adsorbate-free Ir(111), N atom (bonded to O and Co) of intact adsorbed Co(CO)3(NO), surface concentration Γ = 0.98 nm⁻² by PBEsol ΔSCF on r2SCAN+rVV10 geometries (remark: its lab check passed, but had no case like this; at best metastable, as a reacted form is lower) -> N 1s BE (vs. E_F, one-point calibration to experiment) 400.50 eV
intermediate 1 for Si-N cleavage of Si(NH2)3-NH2 (Si3N4 cluster model) by H3PO4 in aqueous solution, 4 further explicit waters, etchant at 1 mol/L, associative path; at this point: adduct by ωB97M-V/SMD//B3LYP-D4 -> Wiberg index of the scissile Si–N bond to the leaving group 0.84, central Si atomic charge (IAO) 1.73 e, charge of the departing N atom in the intrinsic atomic orbital basis -1.04 e, WBI(Si–O, new bond) 0.44
gaseous Nb(O)Me2, name: dimethyloxoniobium by binary-encounter-Bethe (BEB) theory on G0W0 levels//ωB97X-D3(BJ) (remark: not checked against measurements) -> maximum total EI cross section 13.7 Å², electron energy at the ionization cross section maximum 73 eV
bare Co(0001), Cl atom (bonded to 3 Co of the surface; one of 2 alike) of the adsorbed product of the step TiCl3* → TiCl2* + Cl* (earlier: TiCl4 dissociates at its bond to Cl), coverage 1.19 per nm² by PBEsol ΔSCF on r2SCAN+rVV10 geometries (remark: not checked against measurements; the product may have lower forms) -> Cl 2p3/2 binding energy shift relative to Cl bonded to Ti in gas-phase TiCl4 (work function of the adsorbate-free surface added) -2.25 eV
gas-phase ligand exchange AlH(CH3)2 + Si(CH3)3(N(CH3)2) → AlH(N(CH3)2)(CH3) + Si(CH3)4 by transition-state theory with Eckart tunneling on ωB97M-V//ωB97X-D3(BJ) (remark: not checked against measurements) -> log10 k at 100 °C (high-pressure limit, k in cm³ molecule⁻¹ s⁻¹) -26.3, log10 k at 200 °C (high-pressure limit, k in cm³ molecule⁻¹ s⁻¹) -24.4, log10 k at 300 °C (high-pressure limit, k in cm³ molecule⁻¹ s⁻¹) -23.1, log10 k at 400 °C (high-pressure limit, k in cm³ molecule⁻¹ s⁻¹) -22.2
amorphous mixed oxide of indium, gallium and zinc in the atomic proportions 1:4:1, H atom (neighbours Ga at 1.73 Å (which has 4 O), In at 2.04 Å (5 O); nearest O at 2.60 and 2.83 Å) at an O vacancy holding two H (charge +2; as one H on metal and a hydroxyl; the missing O was bonded to 1 In, 1 Ga and 1 Zn; nearest metals Ga at 2.0 Å, In at 2.2 Å, Zn at 2.2 Å, Ga at 3.2 Å and Ga at 3.8 Å) by DFT (r2SCAN) (remark: such values missed their lab check, which had only other elements; a learned potential made the glass) -> C_Q (e²qQ/h) of ²H 0.054 MHz, η (EFG) 0.24
gas-phase dissociative ionization e⁻ + Nb(SiMe3)F4 → Nb(SiMe3)F3 + F⁺ + 2 e⁻ by ωB97M-V//ωB97X-D3(BJ) (remark: not checked against measurements) -> thermodynamic energy threshold E_thr at 0 K 22.77 eV
surface of amorphous InGaZnO4, initially bare, with 6.0 HCl per nm² added, recoil ejection of Cl from the surface, Cl coordinated to 1 Zn of the surface and sitting 0.59 Å below the top atom, one run after a 5.093 eV kick straight out along the normal, lateral cell area 1.16 nm², 0 K by r2SCAN molecular dynamics (remark: a learned potential made the glass) -> magnetic moment from the spin density inside the Cl's atomic spheres at a simulation time of 10.3 fs 0.00 μ_B, magnetic moment from the spin density inside the Cl's atomic spheres at a simulation time of 20.8 fs 0.00 μ_B, magnetic moment from the spin density inside the Cl's atomic spheres at a simulation time of 32.8 fs 0.00 μ_B, magnetic moment from the spin density inside the Cl's atomic spheres at a simulation time of 46.3 fs 0.00 μ_B, magnetic moment from the spin density inside the Cl's atomic spheres at a simulation time of 62.8 fs 0.00 μ_B, magnetic moment from the spin density inside the Cl's atomic spheres at a simulation time of 80.8 fs 0.24 μ_B
C (space group Fd-3m), beryllium-vacancy complex (Be_C–V_C), lowest formation energy configuration for each q by hybrid DFT (HSE06) -> (0/−1) acceptor level above the valence band 2.00 eV, pressure coefficient of the energy separation from the VBM up to the (0/-1) level 4 meV/GPa, rate of change with pressure of E_C − E_T for the (0/-1) level 1 meV/GPa
H interstitial near the interface of SiO2 on the (0001) and (000-1) faces of 4H-SiC, model 3, depth 2.0 Å in the amorphous SiO2 from interface 2 with the C-face (000-1) 4H-SiC, bonds to 1 C when charged +1, to 1 C when charged -1 by hybrid DFT (HSE06) (remark: one site in one model; shallow levels aren't counted; includes a wider rearrangement of the stack; its depth differs with its charge) -> most stable defect charge state at the valence-band edge of 4H-SiC 1 e, defect charge state with the Fermi level at the conduction band edge of 4H-SiC -1 e
Al3Sc (space group Pm-3m), zirconium atoms randomly occupying scandium lattice sites, 2.9 defects per 100 lattice sites, i.e. 12% of the Sc sublattice by DFT-PBEsol -> Fermi-level DOS per atom 0.32 states/(eV atom)
h-BN (space group P63/mmc), carbon–magnesium complex (C_B–Mg_B), at the measured lattice, charge -1, spin 1/2, about C1 symmetry, nucleus: B with 3 N at 1.38 to 1.51 Å, 2.59 Å from the atom with the most spin by r2SCAN on HSE06 geometries (remark: this charge is never the stable one; in a test radical the isotropic part was over 25% off the all-electron value) -> a_iso(¹¹B) 5.41 MHz, dipolar hyperfine coupling T of ¹¹B (A∥ = a_iso + 2T) 2.09 MHz
m-HfO2, tungsten–vacancy complex (W_Hf–V_Hf), charge -1, spin 1/2, about C1 symmetry, nucleus: Hf with 7 O at 2.04 to 2.26 Å, 4.28 Å from the atom with the most spin by DD-PBE0 on HSE06 geometries (remark: this charge is never the stable one; the isotropic part lacks core polarization) -> Hf-177 isotropic HFCC 1.81 MHz, dipolar ¹⁷⁷Hf hyperfine coupling constant T (A∥ = a_iso + 2T) 0.40 MHz
(0001) surface of β-Si3N4 terminated by NH2 (6.0 nm⁻²) and NH (6.0 nm⁻²), etch step (*N)2(*NH)Sn(NH2) + HF(g) + H2O(g) → (*N)2(*NH)SnF + H2O(g) + NH3(g) (HF replacing NH2, with H2O as the proton's relay; Sn in place of the reacting Si atom), computational cell spanning 1.50 nm² in the surface plane by HSE06-D3(BJ)//r2SCAN+rVV10 with a ωB97M-V cluster correction (remark: r2SCAN+rVV10 missed its lab check on barriers; a proton is already shared or passed in the adsorbed state) -> energy barrier from the adsorbed reactants to the transition state 0.46 eV
CH3NH* → CH3N* + H* on Al/Cu-terminated η2-CuAl(001) (axes b < c < a) by rev-vdW-DF2 -> TS N···H distance (bond cleavage) 1.69 angstrom, imaginary frequency of the transition state (magnitude, rigid slab) 1043 1/cm, Bader charge on the adsorbate in the transition state (net) -1.47 e, E_ZPE(TS) − E_ZPE(IS) -0.25 eV
B20 RuSi, manganese in an interstitial position (Mn_i) by hybrid DFT (HSE06) -> nearest-neighbor Mn-Si distance (charge state +2) 2.16 angstrom, nearest-neighbor Mn-Si distance (charge state +1) 2.11 angstrom, nearest-neighbor Mn-Si distance (charge state 0) 2.12 angstrom, nearest-neighbor Mn-Si distance (charge state -1) 2.09 angstrom